Calculated properties

Task: estimate the WC result for SrCa2Tl2As4 in C2/m (remark: doubtful: it includes the strain energy of another functional's geometry).
Answer: enthalpy of formation -0.67 eV atom⁻¹